Simulation summary

AgZn in #63 was studied in r2SCAN meta-GGA, where its perceptual lightness L* equals 86, its a* equals 3, its color parameter b* equals 7 and its colour coordinate C* (CIELAB) equals 8.
Within r2SCAN meta-GGA, YbZr4S8 in #166 is found to have a perceptual lightness L* of 54, an a* of -5, a color parameter b* of -18 and a colour coordinate C* (CIELAB) of 18.
Within r2SCAN meta-GGA, Zr2Mo3Si4 in #14 is found to have a perceptual lightness L* of 76, an a* of 2, a color parameter b* of 5 and a colour coordinate C* (CIELAB) of 5.
La2Ni4CuGe3 in #115 was studied in r2SCAN meta-GGA, where its perceptual lightness L* equals 77, its a* equals 2, its color parameter b* equals 11 and its colour coordinate C* (CIELAB) equals 11.
La6C2NS3 in #12 was studied in r2SCAN meta-GGA, where its perceptual lightness L* equals 53, its a* equals 1, its color parameter b* equals -3 and its colour coordinate C* (CIELAB) equals 4.
ScNbSnC in #187 was studied in r2SCAN meta-GGA, where its perceptual lightness L* equals 77, its a* equals -2, its color parameter b* equals 7 and its colour coordinate C* (CIELAB) equals 7.
Within r2SCAN meta-GGA, SrMgPdCu in #160 is found to have a perceptual lightness L* of 81, an a* of 2, a color parameter b* of 9 and a colour coordinate C* (CIELAB) of 9.
Within r2SCAN meta-GGA, ScMgZn4 in #216 is found to have a perceptual lightness L* of 86, an a* of -1, a color parameter b* of 8 and a colour coordinate C* (CIELAB) of 8.